Si-I, defect pair of Zn on a lattice site and an interstitial H atom by r2SCAN => (0/−1) CTL above the VBM 0.13 eV
NiPt$_2$Ge(1 1 1) surface (space group #69), terminated by Pt over PtGe by r2SCAN => surface energy per unit area 1.53 J m⁻²
ScAgP$_2$S$_6$ (space group #163), Sc-site vacancy by r2SCAN+rVV10 with HSE06 band edges (remark: further charges may be stable) => unpaired-spin count for q = -1 2, unpaired-spin count for q = -2 1, unpaired-spin count for q = -3 0.00
cubic Y2O3 (space group Ia-3), Mn on Y's site, site 8a at 0 0 0 by HSE06 => emission FWHM at 300 K for electron capture in charge state 0 0.82 eV